{"formula": "SnGeTe3", "sg": "Ima2", "xc": "DFT-LDA", "density of states N(E) averaged over approximately EF ± 0.4 eV [states/eV per atom]": 0.368}
{"formula": "SrAuSi", "sg": "P6̄m2", "case": "substitutional lithium on the gold site, on 1 of 8 sublattice sites", "xc": "HSE", "density of states N(E) averaged over approximately EF ± 0.4 eV [states/eV per atom]": 0.442}
{"formula": "MoCrC2", "sg": "P-3m1", "case": "neutral C-on-Cr antisite (site 2 of 2), 32-atom cell", "xc": "GGA-PBEsol", "density of states N(E) averaged over approximately EF ± 0.4 eV [states/eV per atom]": 0.472}
{"formula": "AuAl", "sg": "Pnma", "case": "substitutional gallium on the gold site, x_Ga = 25%", "xc": "MS0", "remark": "doubtful: the cells may differ in a second way, such as a distortion that only some of them made, so their differences needn't come from the stated change", "density of states N(E) averaged over approximately EF ± 0.4 eV [states/eV per atom]": 0.261}
{"formula": "Hf3Zn3N", "sg": "Fd-3m", "case": "B substituting for N, 1 in 4", "xc": "N12", "density of states N(E) averaged over approximately EF ± 0.4 eV [states/eV per atom]": 0.577}
{"formula": "Ba₂Al₄Si₃Ge", "sg": "C222", "case": "substitutional arsenic on the silicon site (5-fold site), on 1 of 9 sublattice sites", "xc": "r2SCAN+SOC", "density of states N(E) averaged over approximately EF ± 0.4 eV [states/eV per atom]": 0.341}
{"formula": "Fe3Ge", "sg": "Pm-3m", "case": "Bi substituting for Fe, 4.17% Bi", "xc": "GGA-PBEsol", "density of states N(E) averaged over approximately EF ± 0.4 eV [states/eV per atom]": 1.073, "spin polarization near EF [%]": -46.38, "total magnetic moment per cell [μ_B]": 44.35, "maximum local spin moment [μ_B]": 2.233}
{"formula": "Au3Cu", "sg": "Pm-3m", "case": "Re substituting for Cu, 1 in 8", "xc": "r²SCAN", "density of states N(E) averaged over approximately EF ± 0.4 eV [states/eV per atom]": 0.434}
{"formula": "ScCu₅", "sg": "P6/mmm", "case": "substitutional zinc on the copper site (6-fold site), on 1 of 30 sublattice sites", "xc": "HSE", "density of states N(E) averaged over approximately EF ± 0.4 eV [states/eV per atom]": 0.410}
{"formula": "Ir2Pt", "sg": "Cmcm", "case": "Co substituting for Pt, 1 in 12", "xc": "HSE", "density of states N(E) averaged over approximately EF ± 0.4 eV [states/eV per atom]": 0.782, "spin polarization near EF [%]": 1.78, "maximum local spin moment [μ_B]": 2.433}
{"formula": "CdI2-type palladium ditelluride", "xc": "HSEsol", "density of states N(E) averaged over approximately EF ± 0.4 eV [states/eV per atom]": 0.346}
{"formula": "Th3P4-type Gd₃S₄", "xc": "r²SCAN", "density of states N(E) averaged over approximately EF ± 0.4 eV [states/eV per atom]": 1.562, "spin polarization near EF [%]": -59.57, "maximum local spin moment [μ_B]": 6.773}